Calculated properties

Calculations on Na3Mn2US6 (C2/m) with DFT (r2SCAN) yield a mean Bader charge (Na) of 0.86 e, a mean Bader charge (Mn) of 1.30 e, a mean Bader charge (U) of 2.19 e and a mean Bader charge (S) of -1.23 e.
With r2SCAN+U+rVV10, we obtain for FeSb2O3Br2 (P-1) a mean Bader charge (Fe) of 1.43 e, a mean Bader charge (Sb) of 1.87 e, a mean Bader charge (O) of -1.31 e and a mean Bader charge (Br) of -0.63 e.
With r2SCAN+rVV10, we obtain for Tl3Bi3US8 (R-3m) a mean Bader charge (Tl) of 0.63 e, a mean Bader charge (Bi) of 1.36 e, a mean Bader charge (U) of 2.10 e and a mean Bader charge (S) of -1.01 e.
Calculations on Hf4CN (Imma) with DFT (r2SCAN) yield a mean Bader charge (Hf) of 1.10 e, a mean Bader charge (C) of -2.37 e and a mean Bader charge (N) of -2.03 e.
With DFT (r2SCAN), we obtain for Ta6NiSn2 (P-62m) a mean Bader charge (Ta) of 0.61 e, a mean Bader charge (Ni) of -1.51 e and a mean Bader charge (Sn) of -1.08 e.
Calculations on α-sodium disulphide (P-62m) with DFT (r2SCAN) yield a mean Bader charge (Na) of 0.86 e and a mean Bader charge (S) of -0.86 e.
With DFT (r2SCAN), we obtain for SrCuNb2O6F (I-4m2) a mean Bader charge (Sr) of 1.68 e, a mean Bader charge (Cu) of 0.84 e, a mean Bader charge (Nb) of 2.81 e, a mean Bader charge (O) of -1.21 e and a mean Bader charge (F) of -0.86 e.
Calculations on BaCa2ZnO4 (Cmcm) with DFT (r2SCAN) yield a mean Bader charge (Ba) of 1.51 e, a mean Bader charge (Ca) of 1.54 e, a mean Bader charge (Zn) of 1.16 e and a mean Bader charge (O) of -1.44 e.
With r2SCAN+rVV10, we obtain for Na3Ce2AcS6 (C2/m) a mean Bader charge (Na) of 0.87 e, a mean Bader charge (Ce) of 1.87 e, a mean Bader charge (Ac) of 2.04 e and a mean Bader charge (S) of -1.40 e.
With DFT (r2SCAN), we obtain for Ba6Nd2Ti4O17 (P63/mmc) a mean Bader charge (Ba) of 1.59 e, a mean Bader charge (Nd) of 2.17 e, a mean Bader charge (Ti) of 2.25 e and a mean Bader charge (O) of -1.34 e.
With DFT (r2SCAN), we obtain for BiIn2SbO8 (Cmmm) a mean Bader charge (Bi) of 2.64 e, a mean Bader charge (In) of 2.05 e, a mean Bader charge (Sb) of 3.07 e and a mean Bader charge (O) of -1.23 e.
Calculations on LaAuGa3 (I4mm) with DFT (r2SCAN) yield a mean Bader charge (La) of 1.55 e, a mean Bader charge (Au) of -1.34 e and a mean Bader charge (Ga) of -0.07 e.